Computed values

The H–N complex (H(i)–N(O)) in theta-Al2O3 (space group C2/m) (charge -1, spin 1/2, on the O site with 3 Al at a mean 1.83 Å, about Cs symmetry, nucleus: Al with 4 O at 1.78 to 1.84 Å, 2.18 Å from the atom with the most spin, mean of 2 alike) was studied in DD-PBE0 on HSE06 geometries (remark: this charge is never the stable one), where its e²qQ/h of ²⁷Al equals 3.70 MHz and its integrated spin magnetization in the atom's Voronoi volume equals 0.141 electrons.
Within r2SCAN on HSE06 geometries, the N–Sc complex (N(i)–Sc(Al)) in 2H-AlN (charge 0, spin 1/2, about Cs symmetry, nucleus: Al with 5 N at 1.88 to 2.03 Å, 2.01 Å from the atom with the most spin) is found to have an e²qQ/h of ²⁷Al of 11.3 MHz and an integrated spin magnetization in the atom's Voronoi volume of 0.019 electrons.